DFT results

1. a-HfO2 with an OH site density of 6.7 sites/nm², tetrakis(dimethylamido)hafnium adsorbed on a full inhibitor layer of imidazole (bound by imidazole + OH* → C3H3N2* + H2O; 3.3 per nm²), less one molecule per cell,, 1.19 nm² cell, gas at 10 Pa: transition-state theory on rev-vdW-DF2//r2SCAN+rVV10 (remark: not checked against measurements; a better pose may have been missed; one patch of a glass that a learned potential made; with estimated vibrations) base-10 logarithm of the equilibrium fractional coverage of the intact adsorbate at 250 °C, without reactions -5.9
2. bare Cu(111), reaction TiI4 → TiI3* + I* at a full inhibitor layer of aniline (bound by aniline → C6H6N* + ½ H2; 5.4 per nm²), less one molecule per cell,, 1.48 nm² cell: rev-vdW-DF2//r2SCAN+rVV10 (remark: not checked against measurements) transition-state energy relative to the separated reactants 0.50 eV, barrier height measured from the adsorbed state 0.94 eV, ΔE‡ shift of the TS level by the inhibitor (inhibited − uninhibited, best site on each) 2.58 eV, energy change of reaction from isolated reactants to adsorbed products -0.28 eV